First-principles data

transition-state theory on r²SCAN+rVV10 run on H-passivated Si(001)-2×1, reaction GeCl2(g) + H* → GeHCl2* (insertion in a surface bond) at a surface Ge atom next to Ge, cell area 2.36 nm² (remark: not checked against measurements) finished: log10 of the rate constant of crossing the barrier in s⁻¹ (from the adsorbed state, 800 °C) = 7.3, log10 of the rate constant of crossing the barrier in s⁻¹ (from the adsorbed state, 1000 °C) = 8.1
transition-state theory on HSE06-D3(BJ)//r²SCAN+rVV10 run on hydrogen-passivated silicon (001) 2×1 surface at +1.5% strain parallel to the surface, reaction H* + H* → H2(g) (recombinative desorption) at neighbouring atoms of two dimers in one row (Si-H and Si-H), 2.44 nm² supercell (remark: r2SCAN+rVV10 missed its lab check on barriers) finished: log10 of the rate constant of crossing the barrier in s⁻¹ (400 °C) = -3.1, log10 of the rate constant of crossing the barrier in s⁻¹ (600 °C) = 0.9, log10 of the rate constant of crossing the barrier in s⁻¹ (800 °C) = 3.3, log10 of the rate constant of crossing the barrier in s⁻¹ (1000 °C) = 5.0
transition-state theory on r²SCAN+rVV10 run on OH-terminated α-cristobalite SiO2(101), 4.9 single SiOH/nm², reaction O-Hf(C5H5)(NMe2)2* + O3 → O-Hf(C5H5)(NMe2)(NMeCH2-OOOH)* (oxidant's insertion; following O-H* + HfCp(NMe2)3 → O-Hf(C5H5)(NMe2)2* + HNMe2; the grafted Hf is bonded to one O of the surface), 1.63 nm² supercell (remark: not checked against measurements; a barrierless path may exist; a higher saddle may lie on the way; a lower path may exist; an electron probably moves on adsorption; one determinant describes ozone poorly; the surface has already gained unpaired spins) finished: log10 of the rate constant of crossing the barrier in s⁻¹ (from the adsorbed state, 100 °C) = 5.8, log10 of the rate constant of crossing the barrier in s⁻¹ (from the adsorbed state, 200 °C) = 7.0, log10 of the rate constant of crossing the barrier in s⁻¹ (from the adsorbed state, 300 °C) = 7.9, log10 of the rate constant of crossing the barrier in s⁻¹ (from the adsorbed state, 400 °C) = 8.4
transition-state theory on rev-vdW-DF2//r²SCAN+rVV10 run on hydroxylated monoclinic HfO2(-111), with 2.3 terminal OH and 2.3 bridging OH per nm², reaction O-H* + MoF6 → O-MoF5* + HF (first ligand exchange), 1.31 nm² cell (remark: r2SCAN+rVV10 missed its lab check on barriers; other bonds change too) finished: log10 of the rate constant of crossing the barrier in s⁻¹ (from the adsorbed state, 100 °C) = 4.5, log10 of the rate constant of crossing the barrier in s⁻¹ (from the adsorbed state, 200 °C) = 6.4, log10 of the rate constant of crossing the barrier in s⁻¹ (from the adsorbed state, 300 °C) = 7.7, log10 of the rate constant of crossing the barrier in s⁻¹ (from the adsorbed state, 400 °C) = 8.5